| compound | space group | system | theory | result |
|---|---|---|---|---|
| Sn2TaNbO7 | Cm | +2% uniaxial strain along [001] | DD-RSH-CAM | calculated VBM–CBM gap 3.11 eV |
| Mg2AuAs | Fm-3m | - | optB88-vdW | mean atomic volume 18.9 Å³/atom |